Within r2SCAN meta-GGA, a Ga atom (neighbours O at 1.83, 1.85, 1.90 and 1.90 Å; nearest metal Zn at 3.01 Å; 4.36 Å from the defect) at an O vacancy (charge +1; the missing O was bonded to 2 In, 1 Ga and 1 Zn; nearest metals In at 2.0 Å, Zn at 2.2 Å, Ga at 2.3 Å, In at 2.8 Å and Zn at 3.2 Å) in amorphous form of InGaZnO<sub>4</sub> (remark: a learned potential made the glass; it may ionize in a larger cell; this form is never the stable one in HSE06) is found to have a net s spin on the atom (in its PAW sphere) of 0.007 electrons, a net p spin on the atom (in its PAW sphere) of 0.006 electrons and a net d spin on the atom (in its PAW sphere) of 0.001 electrons.